First-principles data

Al1 Cl6 Ru1 (space group No. 166), under uniaxial strain of +2% in the [0001] direction, other dimensions fixed; sX-LDA (remark: not the ground state); net magnetization 0.00 μB per atom
Ba2 Cd1 Zn1 (space group No. 123); DFT-r2SCAN; electron-phonon resistivity at 300 K 28.4 μΩ·cm
Cu2 Ga2 La1 (space group No. 139); DFT-HSE06 (remark: without LO-TO splitting); highest phonon wavenumber at q = 0 (without LO–TO splitting) 209 cm⁻¹
H6 Pd1 Rb2 (space group No. 225), under uniaxial strain of +1.6% in the [110] direction, other dimensions fixed; DFT-HSE06; calculated bandgap 4.51 eV
Rh3Ru (space group Pm-3m); OFR2; calculated bandgap 0.00 eV
B1 In4 Sb5 (space group No. 44); r²SCAN+SOC; volume 31.2 Å³/atom
RbNa2AgO2 (space group Pnnm); DFT-PBEsol; isotropic shear modulus μ (Hill approximation) 17.71 GPa; E_VRH 45.17 GPa; isotropic Poisson ratio (VRH) 0.275; vL (polycrystal) 3.786 km s⁻¹; isotropic aggregate VS 2.108 km s⁻¹
YClBr2 (space group C2/m), +1.5% biaxial strain in the (001) plane; HSE06+D3; longest Y–neighbour distance in the first coordination sphere 2.804 Å; perpendicular strain ε⊥ along the (001) normal -0.588 %
Ca2 Ga1 In3 Te8 (space group No. 6), +3.6% (010) biaxial strain, out-of-plane dimension fixed; DFT-r2SCAN; energy relative to the unstrained structure 17.34 meV atom⁻¹; mean in-plane stress σ∥ (positive = tensile) 1.985 GPa
Be1 Cd4 Se6 Zn1 (space group No. 8); DFT-PBEsol; electron effective mass m* 0.09 m_e
Ba1 Cd1 O1 Te1 (space group No. 186); DFT-PBEsol (remark: doubtful: two programs disagree under PBEsol); hole eff. mass (directional harmonic avg.) 0.335 m_e
Ag3 Pt1 (space group No. 12); DFT-PBEsol; E_f 0.00 eV atom⁻¹